{"formula": "clean AlAs(001)-c(4×4)β", "case": "reaction InCH3(g) → InCH3* (adsorption of a growth species), lateral cell size 1.28 nm²", "xc": "r2SCAN+rVV10", "remark": "not checked against measurements; a bond of the slab itself opens", "adsorption energy (negative if bound) [eV]": -1.99}
{"formula": "(2×2) reconstruction of clean InP(111)A", "case": "reaction GaCH3(g) → GaCH3* (adsorption of a growth species), lateral cell area of 1.80 nm²", "xc": "rev-vdW-DF2//r2SCAN+rVV10", "remark": "not checked against measurements", "adsorption energy E_ads (negative if bound) [eV]": -1.96}
{"formula": "F/Nb(110)", "case": "1.6 F atoms per nm², energetically preferred site", "xc": "r2SCAN+rVV10 on rescaled rev-vdW-DF2 geometries", "remark": "the same calculation in rev-vdW-DF2 missed its lab check on pure metals", "chemisorption energy of F relative to HF(g) − ½ H2(g), negative if exothermic [eV]": -2.33}
{"formula": "Cl/Ru(10-10)", "case": "1.4 Cl atoms per nm², energetically preferred site", "xc": "r2SCAN+rVV10 on rescaled rev-vdW-DF2 geometries", "remark": "the same calculation in rev-vdW-DF2 missed its lab check on pure metals", "chemisorption energy of Cl relative to HCl(g) − ½ H2(g), negative if exothermic [eV]": -1.83}
{"formula": "InN (0001) surface, 2×2, In adatoms, otherwise adsorbate-free", "case": "reaction GaH(g) → GaH* (adsorption of a growth species), lateral cell area of 1.30 nm²", "xc": "RPBE//r2SCAN+rVV10", "remark": "not checked against measurements; its electronic state is in doubt", "adsorption energy E_ads (negative if bound) [eV]": -1.99}
{"formula": "one H2 molecule on free-standing monolayer 1H-MoSe2 with a vacancy of one Mo and three of its Se neighbours (cut from the upper face)", "xc": "r2SCAN+rVV10", "remark": "r2SCAN+rVV10 missed its lab check on the few such cases measured; the defect has reconstructed, with an atom moved to another site; the molecule can also react with the sheet", "E_ads,phys (upper side, < 0 if bound) [eV]": -0.062}
{"formula": "B/Rh(110)", "case": "1.6 B atoms per nm², energetically preferred site", "xc": "r2SCAN+rVV10 on rescaled rev-vdW-DF2 geometries", "remark": "the same calculation in rev-vdW-DF2 missed its lab check on pure metals", "boron adsorption energy ΔE_ads referenced to BH3(g) − 3/2 H2(g) (negative values are exothermic) [eV]": -1.91}
{"formula": "single Cl2 molecule + free-standing monolayer h-BN with an 16-atom, four-ring pyrene-shaped pore and 10 rim atoms each terminated by one H", "case": "after relaxation the defect differs on its two sides, one called upper", "xc": "r2SCAN+rVV10", "remark": "r2SCAN+rVV10 missed its lab check on the few such cases measured; the molecule can also react with the sheet", "adsorption energy (in its physisorption well on the way in from above, negative if bound) [eV]": -0.284}
{"formula": "S adatom on the mixed Al/Rh-terminated RhAl(110) surface", "case": "1.3 S atoms per nm², energetically preferred site", "xc": "r2SCAN+rVV10 on rescaled rev-vdW-DF2 geometries", "remark": "the same calculation in rev-vdW-DF2 missed its lab check on pure metals", "E_ads(S) vs. H2S(g) − H2(g) (exothermic if < 0) [eV]": -1.56}
{"formula": "P adatom on the mixed Al/Ni-terminated NiAl(110) surface", "case": "1.4 P atoms per nm², energetically preferred site", "xc": "BEEF-vdW on rescaled rev-vdW-DF2 geometries", "remark": "the same calculation in rev-vdW-DF2 missed its lab check on pure metals", "phosphorus adsorption energy ΔE_ads referenced to PH3(g) − 3/2 H2(g) (negative values are exothermic) [eV]": -0.89}
{"formula": "atomic B on the Si-terminated C49-TiSi2(021) surface", "case": "axes a < c < b, 1.2 B atoms/nm², most stable site", "xc": "BEEF-vdW on rescaled rev-vdW-DF2 geometries", "remark": "the same calculation in rev-vdW-DF2 missed its lab check on pure metals; the real surface would probably be partly covered by its own adatoms", "boron adsorption energy ΔE_ads referenced to BH3(g) − 3/2 H2(g) (negative values are exothermic) [eV]": -0.61}
{"formula": "atomic F on the Sc-terminated ScSi(010) surface", "case": "axes c < a < b, 1.7 F atoms/nm², most stable site", "xc": "RPBE on rescaled rev-vdW-DF2 geometries", "remark": "the same calculation in rev-vdW-DF2 missed its lab check on pure metals", "chemisorption energy of F relative to HF(g) − ½ H2(g), negative if exothermic [eV]": -2.06}
{"formula": "one Xe atom on free-standing graphene with a 16-atom hole (four rings, fused as in pyrene) whose 10 rim atoms are replaced by O", "xc": "HSE06-D3(BJ) on r2SCAN+rVV10 geometries", "remark": "r2SCAN+rVV10 missed its lab check on the few such cases measured", "physisorption energy (negative if bound) [eV]": -0.181}
{"formula": "atomic S on the stepped Ir(211) surface", "case": "1.4 S atoms per nm², energetically preferred site", "xc": "rev-vdW-DF2", "remark": "this method missed its lab check on pure metals", "E_ads(S) vs. H2S(g) − H2(g) (exothermic if < 0) [eV]": -2.54}
{"formula": "P adsorbed on Si-terminated TaSi2(10-12)", "case": "1.0 P atoms per nm², energetically preferred site", "xc": "RPBE on rescaled rev-vdW-DF2 geometries", "remark": "the same calculation in rev-vdW-DF2 missed its lab check on pure metals", "phosphorus adsorption energy ΔE_ads referenced to PH3(g) − 3/2 H2(g) (negative values are exothermic) [eV]": -1.09}
{"formula": "C adsorbed on Al-terminated Al3Ti(110)", "case": "1.4 C atoms per nm², energetically preferred site", "xc": "RPBE on rescaled rev-vdW-DF2 geometries", "remark": "the same calculation in rev-vdW-DF2 missed its lab check on pure metals", "chemisorption energy of C for μ_C = E(CH4) − 2 E(H2) (gas-phase references, negative if exothermic) [eV]": 2.54}
{"formula": "atomic F on the Si-terminated ZrSi2(021) surface", "case": "axes c < a < b, 1.6 F atoms/nm², most stable site", "xc": "r2SCAN+rVV10 on rescaled rev-vdW-DF2 geometries", "remark": "the same calculation in rev-vdW-DF2 missed its lab check on pure metals", "chemisorption energy of F relative to HF(g) − ½ H2(g), negative if exothermic [eV]": -1.55}
{"formula": "Cl/Mo(111)", "case": "1.9 Cl atoms per nm², energetically preferred site", "xc": "r2SCAN+rVV10 on rescaled rev-vdW-DF2 geometries", "remark": "the same calculation in rev-vdW-DF2 missed its lab check on pure metals", "chemisorption energy of Cl relative to HCl(g) − ½ H2(g), negative if exothermic [eV]": -2.32}
{"formula": "N/W(100)", "case": "1.2 N atoms per nm², energetically preferred site", "xc": "BEEF-vdW on rescaled rev-vdW-DF2 geometries", "remark": "the same calculation in rev-vdW-DF2 missed its lab check on pure metals", "nitrogen adsorption energy ΔE_ads referenced to NH3(g) − 3/2 H2(g) (negative values are exothermic) [eV]": -1.11}
{"formula": "atomic C on the ferromagnetic Co(0001) surface", "case": "2.1 C atoms per nm², energetically preferred site", "xc": "BEEF-vdW on rescaled rev-vdW-DF2 geometries", "remark": "the same calculation in rev-vdW-DF2 missed its lab check on pure metals", "chemisorption energy of C for μ_C = E(CH4) − 2 E(H2) (gas-phase references, negative if exothermic) [eV]": 2.14}